{"formula": "anatase TiO2 with 1 Y for Ti and 1 Sb for Ti in 8 formula units", "case": "lowest arrangement found, stress-free, space group P1", "xc": "r2SCAN+rVV10", "remark": "not checked against measurements", "effective coordination number of Y": 5.8, "largest deviation of Y from its ideal lattice site [angstrom]": 0.09, "average Sb bond length [angstrom]": 1.970, "shortest Sb–ligand distance [angstrom]": 1.932, "effective coordination number of Sb": 6, "largest deviation of Sb from its ideal lattice site [angstrom]": 0.13}
{"formula": "low-density a-InGaZnO4 model with ρ = 4.75 g·cm⁻³", "case": "Ga atom (bonded to 4 O; 3.65 Å from the defect) at an O vacancy (charge 0; the missing O was bonded to 1 Ga and 2 Zn; nearest metals Ga at 1.5 Å, Zn at 1.7 Å, Zn at 2.8 Å, In at 3.1 Å and Ga at 3.6 Å)", "xc": "LAK on r2SCAN geometries", "remark": "such values missed their lab check; a learned potential made the glass", "C_Q(⁷¹Ga) [MHz]": 20.1}
{"formula": "bixbyite In2O3", "sg": "Ia-3", "case": "S on O's site, charge +3, spin 1/2, about C1 symmetry, nucleus: In with 6 O at 2.11 to 2.22 Å, 4.84 Å from the atom with the most spin", "xc": "HSE06", "remark": "this charge is never the stable one; the isotropic part lacks core polarization", "indium-115 isotropic HFC constant [MHz]": -72.9, "axial hyperfine parameter b for indium-115 (with A∥ = a + 2b) [MHz]": 2.75}
{"formula": "reaction [CH3][N]1[SiH]2[N]([CH3])[C]12[CH3]* → cyclo[C(CH3)(NCH3)N(CH3)SiH]* on Ir(111)", "xc": "rev-vdW-DF2", "remark": "it probably has a faster way to split; further bonds break past the saddle", "breaking N-Si bond distance at the TS [angstrom]": 2.21, "absolute value of the transition-state imaginary frequency, frozen slab [cm-1]": 129, "net Bader charge of the adsorbate at the transition state [e]": 0.69, "zero-point energy correction to the forward activation energy [eV]": 0.02}
{"formula": "gas-phase dissociative electron attachment e⁻ + ZnCpMe → ZnMe⁻ + Cp", "xc": "B2GP-PLYP-D3(BJ)//ωB97X-D3(BJ)", "remark": "not checked against measurements", "thermochemical onset at 0 K [eV]": 2.33}
{"formula": "amorphous InGaZnO_x (In/Ga/Zn molar ratio 5/1/6)", "case": "In atom (bonded to 6 O; to 5 O without the defect; 2.95 Å from the defect) at interstitial H (charge -1; as a hydroxyl; nearest metals Zn at 2.3 Å, In at 2.6 Å, In at 2.8 Å, Zn at 2.9 Å and In at 2.9 Å)", "xc": "HSE06 on r2SCAN geometries", "remark": "such values missed their lab check, which had only other elements; a learned potential made the glass; it may ionize in a larger cell; metals trap two of the electrons, and in HSE06 such forms are almost never as stable as charge +1", "QCC C_Q for In-115 [MHz]": -196}
{"formula": "Si substituting on the Cu site at the (211) twin interface in the θ phase CuAl2", "case": "one solute atom per 0.74 nm²", "xc": "PBEsol", "remark": "not checked against measurements", "energy change on moving the solute from a substitutional site in bulk CuAl2 to the most stable segregation site [eV]": -0.18}
{"formula": "initially clean monoclinic HfO2(-111) with 5.3 O atoms per nm² replaced by S", "case": "1.31 nm² cell", "xc": "r2SCAN+rVV10", "mean Bader charge before modification of surface Hf bonded to 1 S of the added atoms [e]": 2.69, "mean net atomic charge (Bader) after modification, surface Hf with 1 added S neighbours [e]": 2.62, "pre-modification average Hf–O back-bond distance (bonds that remain unbroken) at surface Hf sites that bind 1 added S [angstrom]": 2.136, "average backbond length to O after the modification for surface Hf bound to 1 of the added S (intact backbonds only) [angstrom]": 2.124}
{"formula": "α-quartz silicon(IV) oxide", "case": "phosphorus at an interstitial site, in the lowest form on its migration path", "xc": "r²SCAN", "remark": "a rival form or path lies close; not checked against measurements", "Ω_rel for q = -1 with EF at the valence-band maximum [Å^3]": 41.1, "ΔV_rel (q = -1, EF = EC) [Å^3]": 26.2}
{"formula": "clean (110) surface of molybdenum", "case": "surface Mo atom (bonded to 10 Mo, and to C and Al of the adsorbate; 0.1 Å above the adsorbate-free surface's top heavy atom) beside the adsorbed product of the step AlMe2* → AlMe* + Me* (earlier: AlMe3 monomer dissociates at its bond to Me), coverage 0.89 per nm²", "xc": "RPBE ΔSCF on r2SCAN+rVV10 geometries", "remark": "its lab check passed, but had no case like this; the product may have lower forms", "molybdenum 3d5/2 electron binding energy below the Fermi level after calibration against a single experimental peak [eV]": 227.81, "Mo 3d5/2 CLS relative to the substrate component [eV]": -0.09}
{"formula": "adsorbed platinum cluster of 5 atoms on the clean W-terminated WC(0001) surface", "case": "unreacted with the surface", "xc": "PBEsol", "remark": "the same calculation in r2SCAN+rVV10 missed its lab check; a larger cell may hold a lower, longer shape", "energy of the heaped or upright form less the flat-lying form [eV]": 1.64}
{"formula": "gas-phase reaction SiH3(NMe2) + HF → SiH2F(NMe2) + H2", "xc": "r2SCAN-D4//PBE0-D3(BJ)", "298 K reaction enthalpy [kJ mol⁻¹]": -149.1}
{"formula": "an extra Ir atom in amorphous TiSi", "case": "relaxed from the largest voids, mean over sites", "xc": "r²SCAN", "remark": "a learned potential made the glass", "Bader charge of Ir at its equilibrium site [e]": -2.21, "V_Bader(Ir) at the energy minimum [Å^3]": 22.5, "local moment on the Ir atom at its resting site [Bohr magnetons]": 0.0, "nearest-neighbor distance of Ir in the relaxed structure [angstrom]": 2.33}
{"formula": "atomic H on the Si-terminated IrSi(011) surface", "case": "axes b < a < c, 1.3 H atoms/nm², most stable site", "xc": "rev-vdW-DF2", "height of H relative to the top atomic plane of the clean surface [angstrom]": 0.89, "distance between H and the closest Ir atom [angstrom]": 1.61, "Bader effective charge of H [e]": -0.06}
{"formula": "otherwise H-covered Si(110)", "case": "band of the antisymmetric stretch of H bonded to two Si (one mode per cell) at the reacting site after the step SiH3* → SiH* + H2(g) (at two bonded surface atoms (Ge-SiH3 and Ge-H)), 1.3 nm² cell", "xc": "r2SCAN+rVV10", "remark": "not checked against measurements; this method's intensities are noisy on Si and Ge, and weak ones by twofold or more; the product may have lower forms", "IR intensity per cell from the dynamic dipole normal to the surface [km/mol]": 63}
{"formula": "bare tungsten(110)", "case": "reaction Mo(NMe2)4 → C8H23MoN4* + H* (by C-H scission; Mo(NMe2)4 = tetrakis(dimethylamido)molybdenum) at a full inhibitor layer of butanethiol (bound by BuSH → C4H9* + S* + ½ H2; 2.7 per nm²), less one molecule per cell,, 1.48 nm² cell, gas at 10 Pa", "xc": "transition-state theory on r2SCAN+rVV10", "remark": "not checked against measurements; an unconfirmed saddle; assumes that the H is carried off; with estimated vibrations", "log10(r_net / s⁻¹) per site at 150 °C, competing reactions neglected": -0.1, "log10(r_net / s⁻¹) per site at 250 °C, competing reactions neglected": -1.2, "log10(r_net / s⁻¹) per site at 350 °C, competing reactions neglected": -2.0}
{"formula": "amorphous oxide of In and Zn in the atomic ratio 1:2", "case": "Zn atom (bonded to 4 O; 2.49 Å from the defect) at an O vacancy holding two H (charge 0; as two H on metals; the missing O was bonded to 2 In and 2 Zn; nearest metals Zn at 1.9 Å, In at 2.1 Å, In at 2.2 Å, Zn at 3.0 Å and Zn at 3.3 Å)", "xc": "HSE06 on r2SCAN geometries", "remark": "such values missed their lab check; a learned potential made the glass", "⁶⁷Zn quadrupolar coupling constant C_Q [MHz]": -22.9}
{"formula": "H-terminated Ge(001)-(2×1)", "case": "reaction H* + H* → H2(g) (recombinative desorption) at the two atoms of one dimer (Ge-H and Sn-H), 2.56 nm² cell", "xc": "transition-state theory on RPBE//r2SCAN+rVV10", "remark": "r2SCAN+rVV10 missed its lab check on barriers; a higher saddle may lie on the way; the surface rearranged as it relaxed", "log10(k/s⁻¹) at 300 °C": 0.0, "log10(k/s⁻¹) at 400 °C": 2.0, "log10(k/s⁻¹) at 500 °C": 3.5}
{"formula": "hydroxylated MgO(111), with 13.1 bridging OH per nm², after adsorbing 8.7 HF per nm²", "case": "reaction HF(g) → HF(surface, split or whole), 0.92 nm² cell", "xc": "r2SCAN+rVV10", "remark": "not checked against measurements; a rebuilt layer, which a real surface needn't reach", "mean differential reaction energy over the range from zero to this coverage [eV]": -1.48, "mean differential reaction energy over the coverage step from 6.6 per nm² to this coverage [eV]": -1.45}
{"formula": "Al-doped rutile TiO2 with 2 Al replacing Ti and 1 O vacancy per 16 formula units", "case": "lowest arrangement found, (101) film at 0% biaxial strain, space group Cm", "xc": "PBEsol", "remark": "not checked against measurements; functionals give different space groups; for one orientation of the dopants", "computed band gap [eV]": 2.01}
{"formula": "wurtzite gallium mononitride", "case": "selenium-for-nitrogen substitution, charge +1, no free-carrier scattering, 1e20 defects/cm³, averaged over directions", "xc": "PBEsol (partly with r2SCAN force constants) + T-matrix and Boltzmann transport", "remark": "the same calculation in r2SCAN missed its lab check on dopants that give free carriers; the defect's scattering is probably a little low", "relative lowering of the 300 K lattice thermal conductivity [%]": 49, "increase in thermal resistivity at 300 K [m K/kW]": 4.2}
{"formula": "isolated Ar⁰–Nb⁰ atom pair", "case": "lowest electronic state found, relative to the separate atoms", "xc": "scalar-relativistic LDA", "remark": "not checked against measurements", "E_int at R = 0.6 Å [eV]": 778.9, "E_int at R = 0.7 Å [eV]": 481.8, "E_int at R = 0.8 Å [eV]": 305.4, "E_int at R = 0.9 Å [eV]": 193.4, "E_int at R = 1 Å [eV]": 124.0, "E_int at R = 1.1 Å [eV]": 82.52}
{"formula": "amorphous InGaZnO_x (In/Ga/Zn molar ratio 4/1/1)", "case": "Ga atom (bonded to 5 O; 3.02 Å from the defect) at an O vacancy holding one H (charge -1; as H on metal; the missing O was bonded to 3 In and 1 Ga; nearest metals In at 1.6 Å, In at 1.7 Å, In at 2.5 Å, In at 3.3 Å and In at 3.4 Å)", "xc": "HSE06 on r2SCAN geometries", "remark": "such values missed their lab check; a learned potential made the glass; it may ionize in a larger cell; metals trap two of the electrons, and in HSE06 such forms are almost never as stable as charge +1; the sign means little, as η is near 1", "C_Q(⁷¹Ga) [MHz]": 6.0}
{"formula": "gaseous InMe3(OH2)", "case": "name: aquatrimethylindium", "xc": "PBE0-D3(BJ)//ωB97X-D3(BJ)", "remark": "not checked against measurements", "vertical ionization energy [eV]": 8.43, "first adiabatic ionization energy [eV]": 7.39, "electron affinity (adiabatic, anion in loosely held pieces) [eV]": 0.26, "anion VDE (anion is a weakly bound complex of fragments) [eV]": 1.40}